First-principles data

Crystal; System; Theory; Remark; Result
Si(100)-(2×1) slab fully Cl-capped at the dimers, one Cl per dimer atom; "etch step F(g) → F (on the site's own Si), with the surface's Si-Si (the named bond) parted (the first reaction of F• near the Si-Si back bond of (*Si)2SiCl2; once the site has reacted with 1 Cl2), 1.18 nm² cell"; r²SCAN+rVV10; "not checked against measurements; includes the strain of a crowded layer"; adsorption energy before reaction (negative if bound) -0.56 eV
clean Al(111); reaction Ta(NMe2)5 → Ta(NMe2)4* + NMe2* (dissociative adsorption), 1.10 nm² cell; r²SCAN+rVV10; not checked against measurements; "adsorption energy before reaction (negative if bound) -0.82 eV; reaction energy (from the separated reactants to the product, at the best site found) -0.60 eV"